First-principles data

We ran DD-RSH-CAM on a vanadium atom occupying a Cu lattice site in copper(I) oxide (Pn-3m) (remark: this charge state isn't settled) and found that its distance from the V atom to its nearest neighbour, O (charge +2) is 1.85 Å, its displacement of the V atom from the lattice site (charge +2) is 0.04 Å, its distance from the V atom to its nearest neighbour, O (charge +1) is 1.86 Å, its displacement of the V atom from the lattice site (charge +1) is 0.01 Å, its distance from the V atom to its nearest neighbour, O (charge 0) is 1.92 Å and its displacement of the V atom from the lattice site (charge 0) is 0.00 Å.
When vanadium (V, which isn't a vacancy) on Hf's site in HfO2 (P42/nmc) is calculated with DD-RSH-CAM (remark: this charge state isn't settled), the distance from the V atom to its nearest neighbour, O (charge +1) is 1.72 Å, the displacement of the V atom from the lattice site (charge +1) is 0.00 Å, the distance from the V atom to its nearest neighbour, O (charge 0) is 1.81 Å, the displacement of the V atom from the lattice site (charge 0) is 0.04 Å, the distance from the V atom to its nearest neighbour, O (charge -1) is 1.98 Å and the displacement of the V atom from the lattice site (charge -1) is 0.02 Å.
When vanadium (V, which isn't a vacancy) on Sc's site in cubic Sc2O3 (Ia-3) (on the 24d site with 6 O neighbours at a mean 2.12 Å) is calculated with DD-RSH-CAM (remark: this charge state isn't settled), the distance from the V atom to its nearest neighbour, O (charge +2) is 1.82 Å, the displacement of the V atom from the lattice site (charge +2) is 0.02 Å, the distance from the V atom to its nearest neighbour, O (charge +1) is 1.88 Å, the displacement of the V atom from the lattice site (charge +1) is 0.01 Å, the distance from the V atom to its nearest neighbour, O (charge 0) is 2.02 Å and the displacement of the V atom from the lattice site (charge 0) is 0.01 Å.